DFT results

Calculations on CInLaN2O2 [P3m1, trigonal] with HSE06 yield a theoretical minimum direct band gap of 3.801 eV.

With SevenNet-l3i5 (machine-learned potential), we obtain for FeIr3 [I4/mmm, tetragonal] a volume per atom of 13.7 Å3/atom.

With MACE-MPA-0 (machine-learned potential), we obtain for ordered Na1.5Li0.5Te [P-4m2, tetragonal] an E_form of -0.96 eV/atom.

Calculations on CaSbSc [I4/mmm, tetragonal] with PBEsol yield a bulk modulus B of 53 GPa.

With r2SCAN, we obtain for FePTe [P21/c, monoclinic] (lattice fixed to that of FeAsTe) a minimum optical phonon frequency ω_min at the Γ point (imaginary modes negative) of 107.1 cm^-1.

With LDA, we obtain for CsLi2RbTe2 [P4mm, tetragonal] a harmonic mean of the directional hole effective masses of 0.653 mₑ.

Calculations on Cl6Cu2Pb [R3, rhombohedral] with r2SCAN+D3(BJ) yield an E_form of -0.82 eV/atom.

Calculations on PdRuSi2 [Fm-3m, cubic] with HSE06 yield a volume per atom of 13.1 Å3/atom.